DD-r²SCAN run on monoclinic HfO₂ [P2₁/c, monoclinic], vacancy–Sn defect pair (V(O)–Sn(Hf)), O site with Hf coordination number 3 and average bond distance 2.08 Å, supercell moment 1 μB for charge -1, 0 μB for charge -2 finished: transition level above valence band (-1/-2) = 5.64 eV, transition level below conduction band (-1/-2) = 0.94 eV